crystal, space group, case, method, remark, result
ZnNiLa2O6(11-20) slab, R-3, 11.0 Å thick film, DFT (PBEsol), -, surface energy 1.18 J/m²
PdMnP(100) slab, P4/nmm, 7.3 Å thick film, r2SCAN meta-GGA, doubtful, density of states within about 0.2 eV of the Fermi level 0.433 states/eV per atom
Y3MoO6, R-3, "Ti substituting for Y, 8.33% Ti", HSE06 hybrid DFT, -, calculated widest gap near the Fermi level 2.709 eV; calculated gap between filled and empty levels 2.709 eV; net spin moment of the cell 13 μB; largest spin moment on one atom 1.981 μB
Ga2Ru2Sc, P4/mbm, "neutral scandium-on-gallium antisite (Sc_Ga), 30-site supercell", DFT (PBEsol), -, density of states within about 0.4 eV of the Fermi level 0.449 states/eV per atom
Co3Si, -, "thin film exposing the (100) face, thickness ~8 Å, Rh replacing the outermost Co atoms", HSE06 hybrid DFT, doubtful, work function 4.87 eV
ordered SrMg0.5Zn0.5, R3m, "magnesium-site tin (Sn_Mg), 1 in every 7 substituted", r2SCAN meta-GGA, -, substitution energy -1.57 eV
Co2VSi3, R3m, "cobalt-site nickel (Ni_Co) (next to 7 Si and 1 V), 1 in every 8 substituted", DFT (PBEsol), -, density of states within about 0.4 eV of the Fermi level 0.403 states/eV per atom
PdBaGe3, -, "thin film exposing the (100) face, thickness ~9 Å, Ni replacing the outermost Pd atoms", DFT (PBEsol), doubtful, density of states within about 0.2 eV of the Fermi level 0.470 states/eV per atom